DFT results

Within r2SCAN-D4//ωB97X-D3(BJ), the gas-phase dissociative electron attachment e⁻ + Zr(OtBu)4 → Zr(OtBu)3⁻ + OtBu (remark: not checked against measurements) is found to have a thermochemical threshold at 0 K of 4.56 eV.
An N atom (bonded to 3 Si, and to Al of the surface) of intact adsorbed trisilylamine on am-Al₂O₃ with a surface F concentration of 7.2 at./nm² (coverage 0.90 per nm²) was studied in r2SCAN ΔSCF on r2SCAN+rVV10 geometries (remark: its lab check passed, but had no case like this; one small patch, and a learned potential made the glass; the surface is metastable, as it has a lower form), where its N 1s XPS peak position on a binding-energy scale zeroed at the adsorbate-free surface's vacuum level and calibrated with one measured line equals 405.29 eV.
Antisite Zn on the Ga sublattice adjacent to antisite Zn on the Ga sublattice (Zn_Ga–Zn_Ga) in InGaZnO₄ (P2/m) (Ga and Zn ordered in rows, charge 0, spin 1, about C2h symmetry, nucleus: O with 1 Ga at 1.88 Å and 3 Zn at 1.95 to 2.20 Å, 2.8 Å from the atom with the most spin, mean of 4 alike) was studied in HSE, where its principal component of A(¹⁷O) with the smallest absolute value equals 1.01 MHz, its ¹⁷O HFC principal value Aii (second largest in magnitude) equals 1.08 MHz, its largest-magnitude principal value of the ¹⁷O hyperfine tensor equals -7.95 MHz and its core spin-polarisation contribution to A_iso(¹⁷O) equals 2.31 MHz.
Within RPBE//r2SCAN+rVV10, the reaction O-Hf(NEt2)3* + H2O → O-Hf(NEt2)2(OH)* + HNEt2 (co-reactant's ligand exchange; following O-H* + Hf(NEt2)4 → O-Hf(NEt2)3* + HNEt2; the grafted Hf is bonded to two O of the surface) on hydroxylated monoclinic HfO₂(1̄11) with 2.3 terminal and 2.3 bridging OH/nm² (1.31 nm² cell) (remark: not checked against measurements; includes a rearrangement after desorption) is found to have a product desorption energy of -2.36 eV.
Within HSE, a substitutional Si impurity at the Al site (Si_Al) in wurtzite AlN (P6₃mc) (charge 0, spin 1/2, about Cs symmetry, nucleus: Si with 4 N at 1.80 to 1.89 Å, part of the defect and with the most spin) (remark: this charge is never the stable one; the isotropic part lacks core polarization) is found to have an A_iso(²⁹Si) of -110 MHz and a ²⁹Si anisotropic HFCC A_aniso (A∥ = A_iso + 2A_aniso) of -21.0 MHz.
Within DD-PBE0 on HSE06 geometries, a substitutional B impurity at the Si site (B_Si) in α-quartz SiO₂ (P3₂21) (charge 0, spin 1/2, about C1 symmetry, nucleus: Si with 4 O at 1.61 to 1.62 Å, 4.18 Å from the atom with the most spin) is found to have a spin-up minus spin-down electron count in the atom's Voronoi cell of 0.000 electrons.
the aqueous Si(OSiH₃)₂(NH₂)-NHSiH₃ + HF + H₃O⁺ reaction (Si–N cleavage, silicon oxynitride cluster model) (3 further explicit waters, etchant at 1 mol/L, its parts already together, associative path) was studied in ωB97M-V/SMD//B3LYP-D4 (remark: this method missed its lab check), where its relative free energy ΔG of the adduct INT3 at 25 °C with the separated reactants as reference equals -75.7 kJ/mol, its relative Gibbs energy of TS4 (Si-N bond breaking, 25 °C, separated reactants set to zero) equals -44.2 kJ/mol and its Gibbs free energy change from the separated reactants to the product complex at 25 °C equals -104.2 kJ/mol.
Within r2SCAN+rVV10 on rescaled rev-vdW-DF2 geometries, subsurface interstitial O under the Al-terminated γ-TiAl(110) surface (indices of the four-atom cell, 1.5 O atoms/nm², most stable site up to 2.15 Å deep) (remark: the same calculation in rev-vdW-DF2 missed its lab check on pure metals; the slab may have a lower magnetic state) is found to have a ΔE_abs of O vs. gas-phase H₂O − H₂ (negative = exothermic) of -1.41 eV and an E − E(O on surface) of 0.65 eV.
Within HSE06-D3//r2SCAN+rVV10, AlCl₃ on Ge(100)-(2×1) with each dimer atom capped by a single Cl (coverage 0.78 per nm², intact) (remark: not checked against measurements; counts from the monomer, though the vapour can be largely dimers) is found to have an Ead (negative values indicate attraction to the surface) of -0.98 eV.
The reaction In* + 3 F* + 2 PMe3(g) → In vacancy + InF3(PMe3)2(g) at a top In atom (originally bonded to 3 O and 3 F) on fluorinated bixbyite In₂O₃(111) with 3.4 F/nm² (1.78 nm² cell) was studied in rev-vdW-DF2//r2SCAN+rVV10 (remark: not checked against measurements), where its ΔE_rxn per atom removed (overall reaction) equals 3.00 eV.
Within RPBE//r2SCAN+rVV10, the reaction O(surface) + F2(g) → 2 F(surface) + 1/2 O2(g) on reconstructed, F-bearing fluorinated wurtzite ZnO(101̄0) after substitution of F for O (0.7 O sites per nm², 2 F per site) (1.34 nm² cell) (remark: not checked against measurements; a rebuilt layer, which a real surface needn't reach) is found to have a mean differential reaction energy over the range from zero to this coverage of -3.67 eV.
the elementary step Me-amd_ads + CH₃OH_ads → HMe-amd_ads + CH₃O_ads on the (111) facet of Ir (HMe-amd: N,N'-dimethylacetamidine, Me-amd: N,N'-dimethylacetamidinate) was studied in harmonic transition-state theory on r2SCAN+rVV10//rev-vdW-DF2 (remark: the same calculation in rev-vdW-DF2 missed its lab check on barriers), where its 200 °C forward rate constant per site at unit coverages, log10(k/s⁻¹) equals 8.4, its 300 °C forward rate constant per site at unit coverages, log10(k/s⁻¹) equals 8.9 and its 400 °C forward rate constant per site at unit coverages, log10(k/s⁻¹) equals 9.3.